DFT results

Compound  Symmetry  Case  Functional  Remark  Result
trigonal YSc2N3  P-3m1  under uniaxial strain of +0.8% in the [1-100] direction  PBEsol  -  E_strain 0.849 meV per atom; σ_uniaxial (tensile > 0) 2.756 GPa
B3N2P  P63/mmc  -  rVV10  -  lattice constant a 2.809 Å; cell parameter along the c axis 20.43 Å; ρ 2.175 g/cc; average nearest-neighbour interatomic distance 1.622 Å
orthorhombic ordered Si0.5Sn0.5  Imm2  biaxially strained by +2.4% in the (001) plane  GFN1-xTB (tight binding)  -  atomic volume 27.6 A^3/atom
orthorhombic Pb2CdSe3  Immm  -  PET-OMat-S (machine-learned potential)  -  arithmetic mean of the Voigt and Reuss shear moduli 20.18 GPa; Hill Young's modulus EH 53.07 GPa; Hill-averaged Poisson ratio 0.315; polycrystalline longitudinal elastic wave velocity vl 3.141 km s⁻¹; isotropic aggregate VS 1.633 km s⁻¹; elastic-constant Debye temperature TD 179.3 K
rhombohedral ordered Sn0.375Ge0.0625Si0.5625  R3m  -  PET-MAD-S 1.6 (machine-learned potential)  -  E_form 0.14 eV per atom
hexagonal Mo3ReS8  P-6m2  biaxially strained by +1.6% in the (0001) plane  GFN1-xTB (tight binding)  doubtful: it relaxed to a cell whose proportions differ from the given one's by over 8%  atomic volume 18.2 A^3/atom
tetragonal Pd2NCl  P-4m2  in the Pt2NCl lattice  PET-OMat-S (machine-learned potential)  -  elastic stiffness coefficient c44 4.97 GPa; Hill-averaged Poisson ratio 0.416; polycrystalline longitudinal elastic wave velocity vl 4.101 km s⁻¹; isotropic aggregate VS 1.558 km s⁻¹; elastic-constant Debye temperature TD 209.9 K
Mg2ZnSSe2  I-4m2  -  r2SCAN  -  atomic volume 23.9 A^3/atom